Formula; Symmetry; System; Method; Remark; Enthalpy of formation [eV atom⁻¹]
SnInSb; R3m; -; mBEEF; doubtful: it includes the strain energy of another functional's geometry; 0.01
Y4CS3; I4/mmm; -; r2SCAN+D3(BJ); -; -2.01
Tl2NaKCl8; I-4; -; PBEsol; -; -1.13
NbAgCs2S4; Fddd; -; PBEsol; -; -1.07
LiMgPdSn; F-43m; -; PET-MAD-S 1.6 (machine-learned potential); -; -0.60
Y2PTe; R3m; -; MACE-MPA-0 (machine-learned potential); -; -1.57
Nb2HfTe6; C2/m; free-standing 2D crystal, 1-layer; rVV10; -; -0.35
Zn4LaBa; P6/mmm; -; WC; doubtful: it includes the strain energy of another functional's geometry; -0.19